We ran PBEsol on HfZrO4 in P-4m2 (+2.25% shear strain between [001] and [110]) and found that its average nearest-neighbor distance is 2.065 Å, its shortest center-to-vertex distance in the O coordination polyhedron is 2.058 Å and its maximum distance from O to its first-shell neighbors is 2.073 Å.
We ran PBEsol on TiNbGeSi3 in C222 (fixed TiZrGeSi3 cell) and found that its average nearest-neighbor distance is 2.608 Å and its Nb-site bond length averaged over the 10 nearest neighbours is 2.767 Å.
We ran PBEsol on an atomically thin sheet of ruthenium bromide RuBr3 and found that its average nearest-neighbor distance is 2.476 Å, its distance between the outermost atomic planes is 2.821 Å, its cell length a is 6.261 Å and its Ru-site bond length averaged over the 6 nearest neighbours is 2.476 Å.
When HfSi2N4 in P2_1/m (fixed GeSi2N4 cell) is calculated with PBEsol, the average nearest-neighbor distance is 1.747 Å and the Hf-site bond length averaged over the 4 nearest neighbours is 1.990 Å.
When SrTaNb2C6 in Cm (-3.6% biaxial strain in the (010) plane, other dimensions held) is calculated with PBE, the average nearest-neighbor distance is 1.714 Å, the shortest center-to-vertex distance in the Sr coordination polyhedron is 2.639 Å and the maximum distance from Sr to its first-shell neighbors is 2.714 Å.
When NbWCo4 in F-43m (-2.25% uniaxial strain along [110], other dimensions held) is calculated with PBEsol, the average nearest-neighbor distance is 2.420 Å, the shortest center-to-vertex distance in the Co coordination polyhedron is 2.268 Å and the maximum distance from Co to its first-shell neighbors is 2.332 Å.
When ordered GeSe0.5Te0.5 in Pmn2_1 ([001]–[010] shear strain: +2.25%) is calculated with r2SCAN+rVV10, the average nearest-neighbor distance is 2.638 Å and the maximum distance from Se to its first-shell neighbors is 2.606 Å.
We ran LDA on an atomically thin sheet of Ti4S4Te3Se (under an in-plane biaxial strain of +4.8%) and found that its average nearest-neighbor distance is 2.498 Å, its distance between the outermost atomic planes is 3.028 Å, its shortest center-to-vertex distance in the Se coordination polyhedron is 2.564 Å and its maximum distance from Se to its first-shell neighbors is 2.564 Å.
We ran PBEsol on the platinum titanium silicide PtTi3Si4 in Amm2 (fixed PtNi3Si4 cell) and found that its average nearest-neighbor distance is 2.340 Å and its mean first-shell distance at the Ti site is 2.552 Å.
When FeCoC2O6 in R-3 (-2.4% biaxial strain in the (0001) plane, other dimensions held) is calculated with LDA, the average nearest-neighbor distance is 1.429 Å, the shortest center-to-vertex distance in the O coordination polyhedron is 1.284 Å and the maximum distance from O to its first-shell neighbors is 1.284 Å.
We ran PBE on VMoC2 in P4/mmm (+2.25% biaxial strain in the (110) plane, other dimensions held) and found that its average nearest-neighbor distance is 2.140 Å, its shortest center-to-vertex distance in the C coordination polyhedron is 2.140 Å and its maximum distance from C to its first-shell neighbors is 2.188 Å.
When the titanium molybdenum nitride TiMoN in I-4m2 (fixed WMoN cell) is calculated with r2SCAN, the average nearest-neighbor distance is 2.085 Å and the Ti-site bond length averaged over the 3 nearest neighbours is 2.122 Å.
We ran LDA on an atomically thin sheet of Sc2Se2Te and found that its average nearest-neighbor distance is 2.649 Å, its distance between the outermost atomic planes is 6.378 Å, its cell length a is 3.889 Å and its Sc-site bond length averaged over the 3 nearest neighbours is 2.570 Å.
We ran PBEsol on intermetallic Co3V4Sn4 in P3m1 (fixed Co3Ni4Sn4 cell) and found that its average nearest-neighbor distance is 2.484 Å and its mean first-shell distance at the V site is 2.716 Å.
We ran LDA on an atomically thin sheet of GeSSe and found that its average nearest-neighbor distance is 2.424 Å, its distance between the outermost atomic planes is 3.028 Å, its cell length a is 3.462 Å, its unit cell dimension b is 5.958 Å and its Ge-site bond length averaged over the 6 nearest neighbours is 2.461 Å.
We ran r2SCAN+D3(BJ) on In3GaSe3S in P3m1 (+4.5% shear strain between [1-100] and [0001]) and found that its average nearest-neighbor distance is 2.567 Å, its shortest center-to-vertex distance in the In coordination polyhedron is 2.531 Å and its maximum distance from In to its first-shell neighbors is 2.784 Å.
When Ga4AsP3 in P-43m (+2.4% uniaxial strain along [110], other dimensions held) is calculated with PBE, the average nearest-neighbor distance is 2.411 Å, the shortest center-to-vertex distance in the As coordination polyhedron is 2.462 Å and the maximum distance from As to its first-shell neighbors is 2.482 Å.
When an atomically thin sheet of SnZnSSe (ΔL/L0 = +2% along the in-plane direction orthogonal to a shortest lattice vector, other dimensions clamped) is calculated with PBEsol, the average nearest-neighbor distance is 2.401 Å, the distance between the outermost atomic planes is 2.603 Å, the shortest center-to-vertex distance in the S coordination polyhedron is 2.282 Å and the maximum distance from S to its first-shell neighbors is 2.282 Å.
We ran PBEsol on Sn3SSeTe in I4mm (on the lattice of Pb3SSeTe) and found that its average nearest-neighbor distance is 2.833 Å and its Sn-site bond length averaged over the 6 nearest neighbours is 3.097 Å.
We ran r2SCAN on an atomically thin sheet of indium gallium selenide In5GaSe6 (under an in-plane biaxial strain of -0.75%) and found that its average nearest-neighbor distance is 2.594 Å, its distance between the outermost atomic planes is 5.448 Å, its shortest center-to-vertex distance in the Se coordination polyhedron is 2.458 Å and its maximum distance from Se to its first-shell neighbors is 2.662 Å.
We ran PBEsol on GaAlNAs in P3m1 ((0001) biaxial strain, ε∥ = +1.6%, ε⊥ = 0) and found that its average nearest-neighbor distance is 2.099 Å, its shortest center-to-vertex distance in the Ga coordination polyhedron is 1.976 Å and its maximum distance from Ga to its first-shell neighbors is 1.976 Å.
We ran PBEsol on YNi2B2C in I4/mmm ((110) biaxial strain, ε∥ = +3%, ε⊥ = 0) and found that its average nearest-neighbor distance is 1.874 Å, its shortest center-to-vertex distance in the Ni coordination polyhedron is 2.114 Å and its maximum distance from Ni to its first-shell neighbors is 2.114 Å.
When intermetallic Co3NiCu2 in Cm (uniaxial ε_[010] = +2%, ε⊥ = 0) is calculated with PBE, the average nearest-neighbor distance is 2.456 Å, the shortest center-to-vertex distance in the Co coordination polyhedron is 2.412 Å and the maximum distance from Co to its first-shell neighbors is 2.601 Å.
When ordered InSb0.25P0.75 in P-43m ((001) biaxial strain, ε∥ = +2.4%, ε⊥ = 0) is calculated with LDA, the average nearest-neighbor distance is 2.617 Å, the shortest center-to-vertex distance in the Sb coordination polyhedron is 2.759 Å and the maximum distance from Sb to its first-shell neighbors is 2.759 Å.